Calculations on the (001) surface of Sc3AlN4 (Pmmn) (12.3 Å film) with GGA-PBEsol yield an ionization energy of 3.31 eV. Calculations on a (010)-oriented Cd3Se2Te surface (Imm2, #44) (19.8 Å film) with vdW-DF-cx yield an ionization energy of 5.42 eV. With HSE12s+SOC, we obtain for the (10-11) surface of OsTlO3 (R-3) (9.0 Å film) an ionization energy of 4.63 eV. With r²SCAN, we obtain for a (001)-oriented slab of titanium(IV) oxide (about 7 Å thick) an ionization energy of 5.95 eV. With HISS, we obtain for a (010)-oriented LaO2 surface (Amm2, #38) (7.4 Å film) an ionization energy of 5.39 eV. Calculations on a neutral missing sulfur atom (site 4 of 5) in a sheet of Mo3S5Te (27-atom cell) with GGA-PBEsol (remark: doubtful) yield an ionization energy of 5.31 eV. With PBEsol+D3, we obtain for a (11-20)-oriented Na5HCl4 surface (R-3m, #166) (5.8 Å film) an ionization energy of 4.44 eV. With HISS, we obtain for a 2D slab of GaSe2 (P-1, #2) (1 layer) an ionization energy of 5.55 eV. Calculations on a (10-10)-oriented Cd2MgSe3 surface (P-3m1, #164) (6.8 Å film) with HSEsol yield an ionization energy of 5.14 eV. Calculations on a (100)-oriented InAuTe2 surface (P21, #4) (13.7 Å film) with GGA-PBEsol yield an ionization energy of 5.12 eV. Calculations on a (001)-oriented SnF3 surface (Fm-3m, #225) (13.0 Å film) with GGA-PBEsol yield an ionization energy of 7.56 eV. With HLE17, we obtain for a (10-10) film of Na3Ba3As2Bi (about 7 Å thick (on the ordered crystal's own axes), with Sr for the outermost Ba) an ionization energy of 3.02 eV.